Calculated properties

formula; symmetry; system; functional; result
vanadium molybdenum cobalt silicide (VMoCo2Si2); Pmn21, orthorhombic; (001) biaxial strain, ε = +0.75%; PET-MAD-S 1.6 (machine-learned potential); "strain-induced change in total energy 1.727 meV/atom; average of the two in-plane principal stresses (tension taken as positive) 3.038 GPa"
manganese oxide (MnO); I-4m2, tetragonal; at the lattice parameters of CoO; DFT (PBEsol); magnetization M 0.00 μB per atom
GaP; I-4m2; -; DFT (PBE); "electronic density of states near the Fermi level (within about 0.2 eV) 0.336 states/eV per atom; average Fermi velocity 11.84 10⁵ m/s; E − EZB 480.9 meV/atom"
indium aluminum nitride (InAlN2); P3m1, trigonal; -; DFT (PBE); mean atomic volume 13.4 Å^3/atom